Simulation summary

Compound	Space group	Functional	Result
C20H20AgF6N4Sb	I-4, tetragonal	r²SCAN+rVV10	Bader volume averaged over Ag sites 23.8 Å³; Bader volume averaged over Sb sites 8.2 Å³; Bader volume averaged over C sites 11.1 Å³; Bader volume averaged over N sites 14.8 Å³; Bader volume averaged over H sites 6.5 Å³; Bader volume averaged over F sites 16.6 Å³
UB4O8	C2/c	r²SCAN+U	Bader volume averaged over U sites 16.3 Å³; Bader volume averaged over B sites 1.1 Å³; Bader volume averaged over O sites 11.3 Å³